CrCu8 (space group I4/mmm, No. 139) by HISS => electronic density of states near the Fermi level (within about 0.2 eV) 0.204 states/eV per atom, spin polarization near the Fermi level -16.86 %, largest on-site spin moment 3.938 μB
SrPd4Si4 (space group I4/m), (100) surface, 8.3 Å film by optB86b-vdW => electronic density of states near the Fermi level (within about 0.2 eV) 0.292 states/eV per atom
ZrIn2Al (space group I4/mmm), (100) surface, 8.2 Å film by r2SCAN meta-GGA (remark: doubtful) => electronic density of states near the Fermi level (within about 0.2 eV) 0.689 states/eV per atom
Sc2SiTe (space group R-3m, No. 166), (10-10)-oriented surface, slab thickness = 6.8 Å by DFT-LDA => electronic density of states near the Fermi level (within about 0.2 eV) 0.882 states/eV per atom